Simulation summary

Crystal & Space group & Functional & ΔE$_f$ [eV atom⁻¹] \\
\hline
Na3Fe2Br8 & C2/m & r²SCAN+U+rVV10 & -1.2 \\